| Crystal | Space group | Case | Functional | Formation enthalpy [eV] |
|---|---|---|---|---|
| sulvanite Cu3VS4 | P-43m | neutral V vacancy, V-rich | r²SCAN | 6.12 |